HSE06 run on Al3AsSb2 (space group No. 119), (100)-oriented surface, 10.6 Å film finished: ionization potential = 5.29 eV
r2SCAN run on Pb4SnSe4Te (space group No. 8), (010)-oriented surface, 4.3 Å film finished: ionization potential = 4.74 eV
PBEsol run on TlCdInBr6, (11-20) film, about 10 Å thick finished: ionization potential = 6.88 eV
LDA run on tetragonal silver cadmium iodide (space group No. 121), (101)-oriented surface, 22.7 Å film finished: ionization potential = 6.22 eV
r²SCAN+rVV10 run on Sr2SnI6 (space group No. 12), isolated sheet, 2 layers finished: ionization potential = 6.30 eV
PBEsol run on InGa3Al2P6 (space group No. 5), (100)-oriented surface, 11.7 Å film finished: ionization potential = 5.46 eV
r²SCAN+D3(BJ)-ATM run on CuNbO3 (space group No. 2), (010)-oriented surface, 9.0 Å film finished: ionization potential = 5.32 eV
PBEsol run on La2CrO6 (space group No. 15), (001)-oriented surface, 12.0 Å film finished: ionization potential = 5.09 eV
N12 run on ScSbSe2Te (space group No. 8), isolated sheet, 1 layer (remark: doubtful) finished: ionization potential = 4.51 eV
HSE06 run on Au5BiS4 (space group No. 2), (100)-oriented surface, 8.1 Å film (remark: doubtful: this k-mesh is coarse for a metal) finished: ionization potential = 5.70 eV
LDA run on Si5CGe4 (space group No. 8), (010)-oriented surface, 3.7 Å film finished: ionization potential = 5.17 eV
HSE06 run on Cs2Rb2OAt2 (space group I4/mmm), (100) surface, 8.5 Å film finished: ionization potential = 3.40 eV
r²SCAN+D3(BJ) run on In2Ga2P3As (space group No. 8), (010)-oriented surface, 10.1 Å film finished: ionization potential = 5.44 eV
r2SCAN run on SrS2O6 (space group R3), sheet, 1 layer finished: ionization potential = 8.37 eV
PBEsol run on copper hydride (space group No. 186), (11-20)-oriented surface, 5.7 Å film finished: ionization potential = 4.33 eV
r2SCAN run on BaAgI3 (space group No. 12), (001)-oriented surface, 10.2 Å film finished: ionization potential = 5.97 eV